First-principles data

Crystal & Space group & Method & Result \\
\hline
trigonal Rb$_{2}$Sn$_{2}$BiP & No. 156 & r2SCAN+rVV10 & zz component of the Bi electric-field-gradient tensor in its principal axis system -12.1 ×10²¹ V/m²; electric field gradient asymmetry η at the bismuth nucleus 0.00; magnitude of the Bi quadrupole coupling constant 124 MHz; highest-frequency Bi NQR line 20.6 MHz; zz component of the P electric-field-gradient tensor in its principal axis system -6.23 ×10²¹ V/m²; electric field gradient asymmetry η at the phosphorus nucleus 0.00 \\
monoclinic Ag$_{2}$HgSiSe$_{2}$S$_{2}$ & No. 5 & DFT-r2SCAN & zz component of the Ag electric-field-gradient tensor in its principal axis system -7.11 ×10²¹ V/m²; electric field gradient asymmetry η at the silver nucleus 0.42; zz component of the Si electric-field-gradient tensor in its principal axis system -1.04 ×10²¹ V/m²; electric field gradient asymmetry η at the silicon nucleus 0.57; zz component of the Se electric-field-gradient tensor in its principal axis system -23.3 ×10²¹ V/m²; electric field gradient asymmetry η at the selenium nucleus 0.85 \\
tetragonal TaV$_{2}$Rh & No. 131 & DFT-r2SCAN & zz component of the Ta electric-field-gradient tensor in its principal axis system 25.2 ×10²¹ V/m²; electric field gradient asymmetry η at the tantalum nucleus 0.00; magnitude of the Ta quadrupole coupling constant 1932 MHz; highest-frequency Ta NQR line 414 MHz; zz component of the V electric-field-gradient tensor in its principal axis system -2.05 ×10²¹ V/m²; electric field gradient asymmetry η at the vanadium nucleus 0.38 \\
tetragonal NaAgCu$_{2}$F$_{8}$ & No. 82 & r2SCAN+U & zz component of the Na electric-field-gradient tensor in its principal axis system 1.20 ×10²¹ V/m²; electric field gradient asymmetry η at the sodium nucleus 0.00; magnitude of the Na quadrupole coupling constant 3.03 MHz; highest-frequency Na NQR line 1.51 MHz; zz component of the Ag electric-field-gradient tensor in its principal axis system -13.2 ×10²¹ V/m²; electric field gradient asymmetry η at the silver nucleus 0.00 \\
Ni9GeAs2 & P4/mmm & DFT-r2SCAN & zz component of the Ge electric-field-gradient tensor in its principal axis system -0.61 ×10²¹ V/m²; electric field gradient asymmetry η at the germanium nucleus 0.00; magnitude of the Ge quadrupole coupling constant 2.90 MHz; highest-frequency Ge NQR line 0.483 MHz; zz component of the As electric-field-gradient tensor in its principal axis system 0.68 ×10²¹ V/m²; electric field gradient asymmetry η at the arsenic nucleus 0.00 \\
UFeBa$_{3}$S$_{6}$ & R-3c, #167 & r2SCAN+rVV10 & zz component of the Ba electric-field-gradient tensor in its principal axis system 5.59 ×10²¹ V/m²; electric field gradient asymmetry η at the barium nucleus 0.58; magnitude of the Ba quadrupole coupling constant 31.9 MHz; highest-frequency Ba NQR line 16.8 MHz; zz component of the Fe electric-field-gradient tensor in its principal axis system -13.5 ×10²¹ V/m²; electric field gradient asymmetry η at the iron nucleus 0.11 \\
KTi2Cl6 & C2/m & r2SCAN+U+rVV10 & zz component of the K electric-field-gradient tensor in its principal axis system -1.60 ×10²¹ V/m²; electric field gradient asymmetry η at the potassium nucleus 0.12; magnitude of the K quadrupole coupling constant 2.33 MHz; highest-frequency K NQR line 1.17 MHz; zz component of the Ti electric-field-gradient tensor in its principal axis system 5.28 ×10²¹ V/m²; electric field gradient asymmetry η at the titanium nucleus 0.74 \\
monoclinic CeAsOSe$_{2}$ & No. 11 & DFT-r2SCAN & zz component of the As electric-field-gradient tensor in its principal axis system -12.5 ×10²¹ V/m²; electric field gradient asymmetry η at the arsenic nucleus 0.10; magnitude of the As quadrupole coupling constant 93.6 MHz; highest-frequency As NQR line 46.9 MHz; zz component of the O electric-field-gradient tensor in its principal axis system 0.81 ×10²¹ V/m²; electric field gradient asymmetry η at the oxygen nucleus 0.57 \\
cubic NaBaIrH$_{6}$ & No. 216 & DFT-r2SCAN & zz component of the Na electric-field-gradient tensor in its principal axis system 0.00 ×10²¹ V/m²; zz component of the Ba electric-field-gradient tensor in its principal axis system 0.00 ×10²¹ V/m²; zz component of the Ir electric-field-gradient tensor in its principal axis system 0.00 ×10²¹ V/m²; zz component of the H electric-field-gradient tensor in its principal axis system 1.17 ×10²¹ V/m²; electric field gradient asymmetry η at the hydrogen nucleus 0.17; magnitude of the H quadrupole coupling constant 0.081 MHz \\
BaCa(CO3)2 & P321 & DFT-r2SCAN & zz component of the Ba electric-field-gradient tensor in its principal axis system 3.75 ×10²¹ V/m²; electric field gradient asymmetry η at the barium nucleus 0.14; magnitude of the Ba quadrupole coupling constant 21.4 MHz; highest-frequency Ba NQR line 10.7 MHz; zz component of the Ca electric-field-gradient tensor in its principal axis system 1.22 ×10²¹ V/m²; electric field gradient asymmetry η at the calcium nucleus 0.82 \\
triclinic C$_{18}$H$_{14}$BrN$_{3}$O$_{2}$ & No. 2 & r2SCAN+rVV10 & zz component of the Br electric-field-gradient tensor in its principal axis system 74.5 ×10²¹ V/m²; electric field gradient asymmetry η at the bromine nucleus 0.14; magnitude of the Br quadrupole coupling constant 556 MHz; highest-frequency Br NQR line 279 MHz \\
triclinic CsNaSiS$_{3}$ & No. 2 & r2SCAN+rVV10 & zz component of the Cs electric-field-gradient tensor in its principal axis system 4.31 ×10²¹ V/m²; electric field gradient asymmetry η at the cesium nucleus 0.87; magnitude of the Cs quadrupole coupling constant 0.357 MHz; highest-frequency Cs NQR line 0.070 MHz; zz component of the Na electric-field-gradient tensor in its principal axis system 0.62 ×10²¹ V/m²; electric field gradient asymmetry η at the sodium nucleus 0.11 \\